Simulation summary

We ran transition-state theory on rev-vdW-DF2//r2SCAN+rVV10 on the etch step (*CH2)2(*O)SiF + H2O(g) → (*CH2)2SiF(OH) + *OH (H2O breaking the Si-O back bond; CH2 in place of two of the site's O neighbours) on single-silanol-terminated (101) surface of α-cristobalite SiO2 with a hydroxyl density of 4.9 nm⁻² (in-plane cell area of 1.63 nm²) (remark: r2SCAN+rVV10 missed its lab check on barriers) and found that its log10 of the rate of crossing the barrier in s⁻¹ (from the gas at 1 Torr, per free site, 25 °C) is -17.1, its log10 of the rate of crossing the barrier in s⁻¹ (from the gas at 1 Torr, per free site, 250 °C) is -9.1, its log10 of the rate of crossing the barrier in s⁻¹ (from the gas at 1 Torr, per free site, 600 °C) is -4.8, its log10 of the rate constant of crossing the barrier in s⁻¹ (from the adsorbed state, 25 °C) is -16.9, its log10 of the rate constant of crossing the barrier in s⁻¹ (from the adsorbed state, 250 °C) is -4.7 and its log10 of the rate constant of crossing the barrier in s⁻¹ (from the adsorbed state, 600 °C) is 1.7.